Simulation summary

At the DFT-r2SCAN level, LuRh2Ge2 (I4/mmm) shows a magnetic moment per atom of 0.00 μ_B/atom.

At the DFT-r2SCAN level, MgBe₂H₆ (F222) shows a magnetic moment per atom of 0.00 μ_B/atom.